Simulation summary

Q: What does PBEsol, with HSE06's band energies give for hexagonal sodium niobium sulfide NaNbS2 in P63/mmc, hexagonal (carriers: electrons)?
A: The electron mobility along the highest-mobility axis (full matrix elements) is 160 cm² V⁻¹ s⁻¹, the in-plane (basal) mobility of electrons in a uniaxial crystal is 120 cm² V⁻¹ s⁻¹, the μe ∥ c in a uniaxial crystal is 160 cm² V⁻¹ s⁻¹, the weighted electron mobility is 370 cm² V⁻¹ s⁻¹, the electron momentum relaxation time is 45 fs and the absolute value of the Seebeck coefficient S at n = 10¹⁸ cm⁻³ (n-type, same model) is 530 μV K⁻¹.

Task: estimate the r2SCAN+rVV10 result for AgSb2Se3Cl in P21/m.
Answer: lowest optical phonon frequency at Γ -9 cm⁻¹ and highest phonon frequency at Γ with the non-analytical term correction 235 cm⁻¹

Q: What does DFT-PBEsol give for K2TlGaTe4 in I-42m?
A: The computed lowest direct bandgap is 0.47 eV.

Q: What does DFT-r2SCAN give for trigonal lithium copper silicide Li6CuSi2 in P-3m1, trigonal?
A: The volume is 14 Å3/atom.

Task: estimate the a learned potential, harmonic, on a structure that the potential relaxed and DFT didn't result for tetragonal HgNa2S4Si in I-4, tetragonal.
Answer: frequency of the softest zone-centre optic mode with a machine-learning interatomic potential (negative when imaginary) 51 cm⁻¹, ML-potential frequency of the top Gamma-point phonon excluding the LO shift 529 cm⁻¹, lowest cell-doubling zone-boundary phonon frequency (MLIP, imaginary modes shown as negative) -13 cm⁻¹, wavenumber of the largest imaginary mode from a machine-learned force field (written as negative, 0 if absent) -22 cm⁻¹ and maximum phonon frequency (machine-learning potential) 571 cm⁻¹

Task: estimate the a learned potential, Reuss's bound at 300 K, on a structure that the potential relaxed and DFT didn't result for Li7Cr2O6F3 in C2/m.
Answer: Reuss-averaged bulk modulus BR at 300 K (ML potential) 93.2 GPa

Q: What does r2SCAN+rVV10 give for orthorhombic PSSe2Tl in Immm, orthorhombic?
A: The ε(0) is 19.

Task: estimate the r2SCAN+rVV10 result for tetragonal lutetium silver selenide LuAgSe2 in I41md, tetragonal (remark: without LO-TO splitting).
Answer: highest Γ-point phonon frequency 189 cm⁻¹

Q: What does r2SCAN+rVV10 give for Ba2NBr in P-3m1?
A: The pressure coefficient of the mean refractive index is 14.95 10⁻³ per GPa, the max. stress optical coefficient (SOC) is 88.1 per TPa, the largest longitudinal-mode acousto-optic figure of merit is 30.54 10⁻¹⁵ s³/kg and the highest value of the Brillouin figure n⁷p²/(ρv) is 508 10⁻⁹ m² s/kg.

Q: What does r2SCAN+rVV10 give for monoclinic CaO4Sb2 in C2/m, monoclinic?
A: The maximum eigenvalue of the hole effective-mass tensor is 4.11 m0, the splitting between the top two valence bands at the VBM is 0.26 eV, the smallest vertical gap to the next band up among states near the conduction band edge is 0.06 eV and the minimum VB1–VB2 splitting over states near the VBM is 0.02 eV.

Task: estimate the DFT-r2SCAN result for CuC4N3 in Cc.
Answer: volume 21 Å3/atom

Task: estimate the PBEsol, for the best-conducting or the mean polarisation result for RaAu in Cmcm (wavelength: 633, thickness: 10) (remark: above a zero of ε1 at 3.79 eV that is too damped to count).
Answer: lowest plasmon energy ħω_p (highest-conductivity or averaged polarization) 6.84 eV